Compound, Symmetry, Case, Functional, EA [eV]
MoWSnS6, No. 8, "two-dimensional structure, 1-layer", rev-vdW-DF2, 5.41
pseudobrookite TiSc2O5, -, "(001) slab, 15.0 Å thin film", r2SCAN+D3(BJ), 4.08
ordered Bi2S2.5Se0.5, No. 12, "(010) slab, 4.0 Å thin film", HSE12s, 4.06
Ga2Se3, No. 12, "two-dimensional structure, 2 layers thick", PBEsol+D3(BJ), 3.83
MgAg2GeS4, I-4, "(100) surface, 5.6 Å film", r²SCAN, 3.75
EuH2, No. 62, "(001) slab, 13.8 Å thin film", GGA-PBEsol, 2.03
Cs2SnCl4Br2, I4/mmm, "(100) surface, 15.0 Å film", GGA-PBEsol, 4.80
ordered Cd0.2Zn0.8S, No. 44, "(100) slab, 7.7 Å thin film", HSE06, 3.41
MnSr2O3Cl, No. 129, "(100) slab, 5.8 Å thin film", r²SCAN, 3.22
VRbCl6, No. 12, "(010) slab, 10.3 Å thin film", r²SCAN, 6.42
Ag2SiAs2, No. 122, "(110) slab, 14.4 Å thin film", HSE06, 3.82
Al2BPAs2, No. 156, "(11-20) slab, 5.6 Å thin film", LDA, 4.62
Sb2S3, -, two-dimensional structure, r2SCAN+rVV10, 4.10
ordered CsCl0.75Br0.25, No. 139, "(100) slab, 7.0 Å thin film", r²SCAN, 0.72
SrHOBr, No. 12, "(010) slab, 8.5 Å thin film", MS1, 1.34
HfMg2O4, No. 12, "(100) slab, 15.8 Å thin film", r²SCAN, 2.01